Computed values

[r²SCAN] GdIr2Si2 [I4/mmm] (remark: not the ground state): density of states N(E) averaged over approximately EF ± 0.4 eV = 0.305 states/eV per atom, degree of spin polarisation around EF = 3.95 %, maximum spin magnetic moment on a single atom = 7.107 μ_B
[GGA-PBEsol] IrBiP [P21/c]: enthalpy of formation = -0.4 eV per atom
[SevenNet-0 (machine-learned potential)] Ca2Ni3CuSi2 [P3m1], neutral Si vacancy (next to 3 Cu and 3 Ni), 32-atom cell, from the pure elements: formation energy E_f = 2.6 eV
[HSE] CaSn2S5 (1 1 0) [P-1], t_film = 7.7 Å: calculated energy gap = 1.6 eV
[HSE] RuIr2Co9 [P-6m2], Fe substitutional on Co (Fe_Co) (site 5 of 5), 11.1% Fe doping: maximum spin magnetic moment on a single atom = 3.138 μ_B
[HSE] Pd3Au3Ga2 [P-62m], (10-10) surface, 18.3 Å film: electron work function = 4.8 eV
[GGA-PBEsol] TmH3 [P6_3/mmc]: total magnetic moment per atom = 0.4 μ_B/atom
[HSE] ordered In2.5Ga0.5S4 [I-4]: density of states N(E) averaged over approximately EF ± 0.4 eV = 0.217 states/eV per atom